First-principles data

PBEsol+DMFT predicts that CoSbTi2 (P2_1/m, #11) has a largest long-lived d-shell local moment in the paramagnetic state of 0.148 μB, a largest instantaneous d-electron local moment of 1.644 μB and a mass enhancement m*/m of 1.242. PBEsol+DMFT predicts that Al2NTi2 (R-3m, #166) has a largest long-lived d-shell local moment in the paramagnetic state of 0.119 μB, a largest instantaneous d-electron local moment of 1.553 μB and a mass enhancement m*/m of 1.133.